Calculations on titanium molybdenum nitride (Ti3MoN2) (space group Imm2, #44) (-3% biaxial strain in (100), no Poisson relaxation) with MACE-MPA-0 (machine-learned potential) yield an energy difference ΔE with respect to the unstrained lattice of 30.13 meV/atom and an average of the two in-plane principal stresses (tension taken as positive) of -14.18 GPa.